DFT results

r²SCAN with half a core hole predicts that an O atom (neighbours Zn at 1.93 Å (which has 5 O), In at 2.10 Å (6 O), In at 2.12 Å (6 O)) in amorphous oxide with a metal composition of In:Ga:Zn = 1:3:2 (defect-free, melt-quenched sample 3, broadened by 1 eV, energy scale aligned to the experimental peak of ZnO) (remark: such values missed their lab check; a learned potential made the glass) has an onset energy of the oxygen K-edge NEXAFS spectrum at the 0.25 Mb level of 531.11 eV, a center of gravity of the O K-edge absorption from 528 to 548 eV of 538.41 eV, a X-ray absorption peak energy Ep (O K edge, 1st of 4 peaks) of 532.8 eV, a hν at the 2nd of 4 O K-edge absorption maxima of 536.8 eV, an O K-edge XAS peak energy E_peak (3rd of 4) of 539.6 eV and an O K-edge XAS peak position (4th of 4 peaks) of 543.1 eV. r²SCAN+rVV10 predicts that Hf grown pseudomorphically on Nb(100) (1-ML overlayer) has a surface work function of 3.50 eV, a nearest-neighbor distance from the first layer to substrate Nb of 2.87 Å, a Bader atomic charge averaged over the first layer of 0.29 e, a magnitude of the Hirshfeld spin moment per top-layer atom of 0.00 Bohr magnetons and a surface d-band center vs. EF, top layer of 1.76 eV. LDA gives Pca2₁ ZrO2 with 6.25% Ce on the cation sites ((111)-oriented film at 0% biaxial strain, single Zr30Ce2O64 special quasirandom structure) (remark: not checked against measurements) a computed energy band gap (counting any defect levels) of 2.15 eV. r²SCAN-D4//ωB97X-D3(BJ) gives the gas-phase dissociative electron attachment e⁻ + SiH3(dmae) → SiH3⁻ + dmae (dmae: 2-dimethylaminoethoxo) (remark: not checked against measurements) a thermochemical threshold at 0 K of 2.91 eV. r²SCAN+rVV10 gives the reaction MoCl5 → MoCl5* (between the inhibitors) at a full inhibitor layer of 1-hexyne (bound by BuCCH → C6H9* + ½ H2; 5.6 per nm²) on bare TiN(100) (1.78 nm² cell) (remark: not checked against measurements; other bonds change too; the inhibitors move aside, over an unknown barrier) a ΔEr for forming the adsorbed products from the non-interacting reactants of -2.47 eV. r²SCAN on r²SCAN+rVV10 geometries predicts that a C atom (in CHO2; bonded to H and 2 O) of reacted HCOOH (split into CHO2 (on Si) and H (on Si)) on pristine p(2×2)-reconstructed Si(100) with buckled dimers (areal coverage of 0.85 per square nanometer) (remark: other products may be lower) has a ground-state QTAIM charge of C of 1.63 e. PBEsol (partly with r²SCAN force constants) + T-matrix and Boltzmann transport gives scandium on the gallium site in GaAs (gallium(III) arsenide) (with 1 × 10²⁰ cm⁻³ of charge-neutral defects) (remark: the same calculation in r2SCAN missed its lab check; from a small supercell, whose images affect the defect strongly) a decrease in the lattice contribution to the thermal conductivity at 300 K of 43 % and a 300 K thermal resistivity rise due to defects of 21 m K/kW. r²SCAN+rVV10 on rescaled r²SCAN geometries predicts that N at a vacancy trap on the Ni sublattice of Ni3Si (trinickel silicide) (Pm-3m, No. 221) (N coordinated by 5 Ni, vacancy formation energy included, N from NH3 releasing H2, removed Ni referenced to elemental Ni) (remark: not checked against measurements) has an E_sol (no ZPE) of 3.66 eV and an E_sol incl. r2SCAN ZPE of 3.26 eV. RPBE//rev-vdW-DF2 predicts that SiH2OC(CH3)(CHC(CH3)(O)) adsorbed on Ru/Si-terminated CsCl-type RuSi(110) (remark: the same calculation in rev-vdW-DF2 missed its lab check) has a formation energy with CH4(g), H2O(g), SiH4(g) and H2(g) as reference species of 5.95 eV. LDA predicts that the tetragonal (P42/nmc) phase of ZrO2 doped with Sr on 6.25% of cation sites, with 3.12% of the O sites vacant for charge compensation (zero external stress, random alloy modelled by one Zr30Sr2O62 SQS) (remark: not checked against measurements) has a tr(ε∞)/3 of 5.44. HSE06-D3(BJ)//r²SCAN+rVV10 with a CCSD(T) cluster correction gives the etch step (*Ge)GeCl3 + H(g) → *Ge• + GeHCl3(g) (H• breaking the last Ge-Ge back bond; once the site has reacted with 2 Cl2) on Ge(100) 2×1 with both atoms of every dimer bearing one Cl (cell area 1.28 nm²) (remark: this method missed its lab check on barriers; includes the strain of a crowded layer; semilocal DFT tends to lower or remove radicals' barriers) an activation energy Ea, referenced to the adsorbed state of 0.46 eV and a ΔETS (relative to the separated reactants) of 0.44 eV. B3LYP-D4/C-PCM gives the aqueous oxidation of the Ge-Si bond of Ge(SiH3)(OH)2-SiH3 (a cluster model of SiGe) by peracetic acid with HF (3 further explicit waters, etchant at 1 mol/L, its parts already together, multistep oxidation) (remark: this method missed its lab check; ωB97M-V's barriers for Ge and SiGe are far above those from measured etch rates) a free-energy increase ΔG at 25 °C between the two states identified by ωB97M-V as setting the barrier of 67.4 kJ/mol. RPBE//r²SCAN+rVV10 gives the reaction H* + H* → H2(g) (recombinative desorption) at two neighbouring atoms of a step's edge (Si-H and Ge-H) on H-terminated Si(001)-(2×1) with nonrebonded SB steps (surface supercell of 4.73 nm²) (remark: r2SCAN+rVV10 missed its lab check on barriers; a spin crossing wasn't calculated; a state with two lone dangling bonds may have a lower, spin-polarized form) an Ea of 1.96 eV and an activation energy of the reverse reaction starting from the adsorbed products of 0.06 eV. rev-vdW-DF2 predicts that the reaction Ta(N(CH3)2)4(NH2)* → Ta(HN(CH3)2)(N(CH3)2)3(NH)* on N-terminated ε-TaN(10-11) has a r(N···H) of the scissile bond in the transition structure of 1.23 Å, a length of the forming N-H bond in the transition state of 1.40 Å, a magnitude of the imaginary frequency at the transition state in the rigid-slab approximation of 1123 cm⁻¹, a net adsorbate charge at the transition state from Bader analysis of -0.30 e and a ZPE correction to Ea,fwd of -0.14 eV. ωB97M-V//ωB97X-D3(BJ) predicts that the electron-attachment-induced cleavage of vapor-phase WF2Cl2 into neutral WFCl2 and the atomic fluorine anion (remark: not checked against measurements) has a thermochemical threshold at 0 K of 1.69 eV. PBEsol ΔSCF on r²SCAN+rVV10 geometries gives an In atom (in C2H8HfInO3; bonded to 2 C and 2 O) of the adsorbed product of the step Hf-O-H* + InMe3 → Hf-O-InMe2* + CH4 (earlier: HfCl4 binds at O-H and loses Cl as HCl, then H2O replaces the grafted group's Cl with OH, releasing HCl (three times)) on hydroxylated α-cristobalite SiO2(101) (single silanols, 4.9 OH/nm²) (areal coverage of 0.61 per square nanometer) (remark: not checked against measurements; the product may have lower forms) an In 3d5/2 core-level shift vs. In bonded to 3 C in gas-phase TMIn of 0.01 eV.